Computed values

Q: What does r²SCAN+D3(BJ)-ATM give for ordered K0.5Rb0.5HF2 in I422 (at 8 GPa)?
A: The lowest optical phonon at the zone centre (negative if imaginary) is 38.72 cm⁻¹, the mean electronic relative permittivity is 2.043, the long-wavelength refractive index (mean over directions) is 1.429 and the birefringence (extraordinary less ordinary index) is -0.017.

Q: What does HSE give for SrAgO2 in P4/mmm?
A: The lowest optical phonon at the zone centre (negative if imaginary) is 101.3 cm⁻¹.

Task: estimate the LDA result for FeCoAl2 in Fm-3m (at 10 GPa).
Answer: lowest optical phonon at the zone centre (negative if imaginary) 269.4 cm⁻¹

Q: What does GGA-PBEsol give for stannite Cu2ZnSiTe4 in I-42m (-1.2% biaxial strain in the (100) plane)?
A: The lowest optical phonon at the zone centre (negative if imaginary) is 49.94 cm⁻¹.

Task: estimate the BEEF-vdW result for Ca3SiO5 in P-43m.
Answer: lowest optical phonon at the zone centre (negative if imaginary) 146.2 cm⁻¹

Task: estimate the GGA-PBEsol result for TiNbWRu in Pmmm.
Answer: lowest optical phonon at the zone centre (negative if imaginary) 160.4 cm⁻¹, electron-phonon coupling constant λ 0.305 and electrons' mean free path at 300 K 12.73 nm

Q: What does GGA-PBEsol give for Cs2Na2Mg4SbAs3 in I4mm (-2.4% biaxial strain in the (001) plane)?
A: The lowest optical phonon at the zone centre (negative if imaginary) is 53.96 cm⁻¹.

Task: estimate the PET-MAD-S 1.6 (machine-learned potential) result for Cd2Zn5Se7 in R3m.
Answer: lowest optical phonon at the zone centre (negative if imaginary) 23.28 cm⁻¹, mean lattice thermal conductivity at 300 K 6.027 W/(m K), lattice thermal conductivity across the c axis at 300 K 6.784 W/(m K), lattice thermal conductivity along the c axis at 300 K 4.511 W/(m K) and mean lattice thermal conductivity at 300 K with a single isotope of each element 6.242 W/(m K)

Q: What does PET-OMAD-S (machine-learned potential) give for CdAl4N4Te in R3m?
A: The lowest optical phonon at the zone centre (negative if imaginary) is 32.78 cm⁻¹.

Task: estimate the SG4 result for Pd2Sn3 in P-3m1.
Answer: lowest optical phonon at the zone centre (negative if imaginary) 58.50 cm⁻¹

Task: estimate the HSE result for C40 VSi2 (+2% biaxial strain in the (11-20) plane, other dimensions held).
Answer: lowest optical phonon at the zone centre (negative if imaginary) 167.2 cm⁻¹

Task: estimate the GGA-PBEsol result for AgAlTe2 in Pmn2_1 (-0.8% biaxial strain in the (100) plane).
Answer: lowest optical phonon at the zone centre (negative if imaginary) 21.23 cm⁻¹

Task: estimate the GFN1-xTB (tight binding) result for SnSi2Ge3 in I-4m2.
Answer: lowest optical phonon at the zone centre (negative if imaginary) 45.95 cm⁻¹

Q: What does rVV10 give for Ge2Bi2Se5 in R3m?
A: The lowest optical phonon at the zone centre (negative if imaginary) is 23.37 cm⁻¹.

Q: What does r²SCAN give for YTi2N3 in I4/mmm (on the lattice of YZr2N3)?
A: The lowest optical phonon at the zone centre (negative if imaginary) is -94.24 cm⁻¹.

Task: estimate the MACE-MPA-0 (machine-learned potential) result for FeCu4S4 in I-42m (+3% uniaxial strain along [001], other dimensions held).
Answer: lowest optical phonon at the zone centre (negative if imaginary) 86.06 cm⁻¹